First-principles data

## Nb3CrB7 in Cmcm, No. 63
DFT-r2SCAN results
remark: metallic, and in good metals electrons carry most of the heat
Pugh ratio (K/G): 1.31
longitudinal elastic wave velocity (v_l): 9.27 km s⁻¹
v_t: 5.70 km s⁻¹
average speed of sound: 6.29 km s⁻¹
Debye characteristic temperature: 893 K
glass limit of κ_lat: 2.6 W/mK

## PrNiIn4 in Cmcm
DFT-r2SCAN results
remark: metallic, and in good metals electrons carry most of the heat
Pugh ratio (K/G): 2.07
longitudinal elastic wave velocity (v_l): 3.87 km s⁻¹
v_t: 2.10 km s⁻¹
average speed of sound: 2.34 km s⁻¹
Debye characteristic temperature: 247 K
glass limit of κ_lat: 0.56 W/mK

## La5ON4 in Immm, No. 71
DFT-r2SCAN results
remark: metallic, and in good metals electrons carry most of the heat
Pugh ratio (K/G): 1.89
longitudinal elastic wave velocity (v_l): 5.67 km s⁻¹
v_t: 3.16 km s⁻¹
average speed of sound: 3.52 km s⁻¹
Debye characteristic temperature: 397 K
glass limit of κ_lat: 0.96 W/mK

## Sc2InIrO8 in Cmmm
DFT-r2SCAN results
Pugh ratio (K/G): 2.60
longitudinal elastic wave velocity (v_l): 6.68 km s⁻¹
v_t: 3.37 km s⁻¹
average speed of sound: 3.77 km s⁻¹
Debye characteristic temperature: 490 K
glass limit of κ_lat: 1.4 W/mK

## ordered YAu2Ga1.5Al0.5 in P-4m2, No. 115
DFT-r2SCAN results
remark: metallic, and in good metals electrons carry most of the heat
Pugh ratio (K/G): 3.57
longitudinal elastic wave velocity (v_l): 3.88 km s⁻¹
v_t: 1.75 km s⁻¹
average speed of sound: 1.98 km s⁻¹
Debye characteristic temperature: 219 K
glass limit of κ_lat: 0.57 W/mK

## Sc3Rh4P4 in Immm, No. 71
DFT-r2SCAN results
remark: metallic, and in good metals electrons carry most of the heat
Pugh ratio (K/G): 2.05
longitudinal elastic wave velocity (v_l): 6.61 km s⁻¹
v_t: 3.59 km s⁻¹
average speed of sound: 4.01 km s⁻¹
Debye characteristic temperature: 485 K
glass limit of κ_lat: 1.3 W/mK

## La2RuZn6 in C2/m
DFT-r2SCAN results
remark: metallic, and in good metals electrons carry most of the heat
Pugh ratio (K/G): 2.87
longitudinal elastic wave velocity (v_l): 3.60 km s⁻¹
v_t: 1.76 km s⁻¹
average speed of sound: 1.97 km s⁻¹
Debye characteristic temperature: 219 K
glass limit of κ_lat: 0.55 W/mK

## ReTeS in F-43m, No. 216
DFT-r2SCAN results
Pugh ratio (K/G): 1.65
longitudinal elastic wave velocity (v_l): 4.06 km s⁻¹
v_t: 2.35 km s⁻¹
average speed of sound: 2.61 km s⁻¹
Debye characteristic temperature: 278 K
glass limit of κ_lat: 0.63 W/mK